Calculated properties

monoclinic Mg₈PtRh₂ in C2/m was studied in DFT-r2SCAN, where its interband ε2 (0.5 eV) equals 61, its interband ε2 (0.75 eV) equals 50, its interband ε2 (1 eV) equals 37, its interband ε2 (1.25 eV) equals 26, its interband ε2 (1.5 eV) equals 18 and its interband ε2 (2 eV) equals 14.

monoclinic MgPt₃Si in Cm was studied in DFT-r2SCAN, where its interband ε2 (3 eV) equals 11 and its interband ε2 (5 eV) equals 6.5.

Within DFT-r2SCAN, monoclinic Ba₂Pd₆SiSn in C2/m is found to have an interband ε2 (0.5 eV) of 34, an interband ε2 (0.75 eV) of 22, an interband ε2 (1 eV) of 18, an interband ε2 (1.25 eV) of 17, an interband ε2 (1.5 eV) of 16 and an interband ε2 (2 eV) of 18.

Within DFT-r2SCAN, tetragonal HfMoTa₂ in P4/mmm is found to have an interband ε2 (3 eV) of 19 and an interband ε2 (5 eV) of 15.

monoclinic AgAl₂Sc₂ in C2/m was studied in DFT-r2SCAN, where its interband ε2 (3 eV) equals 9.0 and its interband ε2 (5 eV) equals 10.

tetragonal CoGaRuZn in I4̄m2 was studied in DFT-r2SCAN, where its interband ε2 (3 eV) equals 11 and its interband ε2 (5 eV) equals 7.2.

Within DFT-r2SCAN, V4MoFe in P4/mmm is found to have an interband ε2 (3 eV) of 23 and an interband ε2 (5 eV) of 10.

Within DFT-r2SCAN, cubic MgRhSb in F4̄3m is found to have an interband ε2 (3 eV) of 2.6 and an interband ε2 (5 eV) of 4.4.

rhombohedral IrTi₃Zr₂ in R3̄m was studied in DFT-r2SCAN, where its interband ε2 (0.5 eV) equals 81, its interband ε2 (0.75 eV) equals 60, its interband ε2 (1 eV) equals 35, its interband ε2 (1.25 eV) equals 30, its interband ε2 (1.5 eV) equals 28 and its interband ε2 (2 eV) equals 28.

hexagonal CoScTi in P6̄2m was studied in DFT-r2SCAN, where its interband ε2 (0.5 eV) equals 36, its interband ε2 (0.75 eV) equals 23, its interband ε2 (1 eV) equals 23, its interband ε2 (1.25 eV) equals 29, its interband ε2 (1.5 eV) equals 28 and its interband ε2 (2 eV) equals 19.

Within DFT-r2SCAN, LaYPt2Ge4 in Immm is found to have an interband ε2 (3 eV) of 14 and an interband ε2 (5 eV) of 9.4.

Within DFT-r2SCAN, Zr6RuIr5 in P2/m is found to have an interband ε2 (3 eV) of 15 and an interband ε2 (5 eV) of 13.

V3CP in Pnma was studied in DFT-r2SCAN, where its interband ε2 (0.5 eV) equals 99, its interband ε2 (0.75 eV) equals 63, its interband ε2 (1 eV) equals 52, its interband ε2 (1.25 eV) equals 39, its interband ε2 (1.5 eV) equals 31 and its interband ε2 (2 eV) equals 23.

Within DFT-r2SCAN, monoclinic As₂NRh₂Sr₂ in C2/m is found to have an interband ε2 (3 eV) of 6.4 and an interband ε2 (5 eV) of 6.0.

rock-salt cadmium(II) telluride was studied in r²SCAN+rVV10, where its interband ε2 (0.5 eV) equals 0.09, its interband ε2 (0.75 eV) equals 0.04, its interband ε2 (1 eV) equals 0.02, its interband ε2 (1.25 eV) equals 0.01, its interband ε2 (1.5 eV) equals 0.04 and its interband ε2 (2 eV) equals 3.5.

Within DFT-r2SCAN, tetragonal Ga₆NbZr in P4/mmm is found to have an interband ε2 (3 eV) of 32 and an interband ε2 (5 eV) of 14.

Within DFT-r2SCAN, rhombohedral Mg₄Pd₃ in R3̄ is found to have an interband ε2 (3 eV) of 7.8 and an interband ε2 (5 eV) of 4.2.

orthorhombic Ga₅La₂Pd₄ in Fmmm was studied in DFT-r2SCAN, where its interband ε2 (3 eV) equals 11 and its interband ε2 (5 eV) equals 8.6.

Within DFT-r2SCAN, rhombohedral Al₂Pd₂Ti₃ in R3̄m is found to have an interband ε2 (3 eV) of 15 and an interband ε2 (5 eV) of 8.2.

rhombohedral Ag₂Al₃ in R3̄m was studied in DFT-r2SCAN, where its interband ε2 (0.5 eV) equals 128, its interband ε2 (0.75 eV) equals 103, its interband ε2 (1 eV) equals 71, its interband ε2 (1.25 eV) equals 41, its interband ε2 (1.5 eV) equals 31 and its interband ε2 (2 eV) equals 21.

rhombohedral AsScSeY in R3m was studied in DFT-r2SCAN, where its interband ε2 (0.5 eV) equals 0.00, its interband ε2 (0.75 eV) equals 0.72, its interband ε2 (1 eV) equals 5.5, its interband ε2 (1.25 eV) equals 15, its interband ε2 (1.5 eV) equals 10 and its interband ε2 (2 eV) equals 4.9.

tetragonal AlGa₂Ge₅Ti₄ in I4̄m2 was studied in DFT-r2SCAN, where its interband ε2 (3 eV) equals 19 and its interband ε2 (5 eV) equals 16.

Within DFT-r2SCAN, tetragonal Ba₃Ge₁₆Ir₄ in I4/mmm is found to have an interband ε2 (3 eV) of 15 and an interband ε2 (5 eV) of 10.

Within DFT-r2SCAN, cubic AgAuPdY in F4̄3m is found to have an interband ε2 (0.5 eV) of 80, an interband ε2 (0.75 eV) of 98, an interband ε2 (1 eV) of 34, an interband ε2 (1.25 eV) of 15, an interband ε2 (1.5 eV) of 7.4 and an interband ε2 (2 eV) of 2.8.

rhombohedral C₄NTi₅ in R3̄m was studied in DFT-r2SCAN, where its interband ε2 (3 eV) equals 15 and its interband ε2 (5 eV) equals 11.

Within DFT-r2SCAN, hexagonal GeN₂PTi₄ in P6̄m2 is found to have an interband ε2 (3 eV) of 14 and an interband ε2 (5 eV) of 9.2.

orthorhombic PtRhRu₂ in Pmma was studied in DFT-r2SCAN, where its interband ε2 (0.5 eV) equals 173, its interband ε2 (0.75 eV) equals 108, its interband ε2 (1 eV) equals 93, its interband ε2 (1.25 eV) equals 70, its interband ε2 (1.5 eV) equals 52 and its interband ε2 (2 eV) equals 34.

Within r²SCAN+rVV10, LaSe2 in I4/mmm is found to have an interband ε2 (0.5 eV) of 0.89, an interband ε2 (0.75 eV) of 1.2, an interband ε2 (1 eV) of 7.1, an interband ε2 (1.25 eV) of 2.7, an interband ε2 (1.5 eV) of 1.8 and an interband ε2 (2 eV) of 1.8.

Within DFT-r2SCAN, tetragonal AuPt₃Zn₂ in P4/mmm is found to have an interband ε2 (3 eV) of 10 and an interband ε2 (5 eV) of 5.6.

tetragonal FeMoPt₂ in I4/mmm was studied in DFT-r2SCAN, where its interband ε2 (0.5 eV) equals 54, its interband ε2 (0.75 eV) equals 50, its interband ε2 (1 eV) equals 43, its interband ε2 (1.25 eV) equals 42, its interband ε2 (1.5 eV) equals 41 and its interband ε2 (2 eV) equals 32.

BaMgAgAs2 in I-4m2 was studied in DFT-r2SCAN, where its interband ε2 (3 eV) equals 8.3 and its interband ε2 (5 eV) equals 12.

tetragonal Au₅CaLa₄ in P4/mmm was studied in DFT-r2SCAN, where its interband ε2 (3 eV) equals 3.9 and its interband ε2 (5 eV) equals 8.6.